Computed values

Compound & System & Functional & Remark & log10(k$_{forward}$ [s⁻¹]), ZPE included, at 125 °C & log10(k$_{forward}$ [s⁻¹]), ZPE included, at 400 °C & Base-10 logarithm of the reverse rate constant (s⁻¹) including zero-point energy at 125 °C & Base-10 logarithm of the reverse rate constant (s⁻¹) including zero-point energy at 400 °C \\
\hline
a Ge dangling bond (backed by two Ge and one O) near the interface of HfO2 on Ge(001) & 0.4 Å into the Ge from interface 2, the lower (001) face of Ge against HfO2, total charge 0, reaction: Ge-H → bare Ge + H in a nearby bond & HSE06 + transition-state theory with a kT/h prefactor & one path at one site in one model; more than one step, with one saddle converged; not checked against measurements & -6.8 & 1.5 & 8.3 & 10.4 \\
trivalent Ge center back-bonded to two Ge atoms and one O atom near the Ge(001)/GeO$_2$ interface & 0.9 Å into the Ge from interface 1, total charge -1, reaction: Ge-H → H in one of that atom's back bonds & HISS + transition-state theory with a kT/h prefactor & one path at one site in one model; a carrier stays in the bands, so the reacting atoms have another charge; not checked against measurements & -7.2 & 1.3 & 4.3 & 8.0 \\